First-principles data

According to r²SCAN, the (10-10) surface of HgTi3N2 (P63/mmc) (remark: on (10−10), with the saddle 0.62 eV below the gas) has an energy barrier for dissociating gaseous H2O on the surface (r²SCAN) of 0.00 eV.